Crystal & Space group & Functional & net spin moment [μB/atom] \\
\hline
CoFeO$_{3}$ & C2/m, No. 12 & r2SCAN+U & 0.20 \\